Crystal; Symmetry; System; Functional; E_form [eV]
trigonal NbSi4C5; P3m1, #156; neutral Li_i defect, 70-atom cell, from the pure elements; MACE-MPA-0 (machine-learned potential); 0.95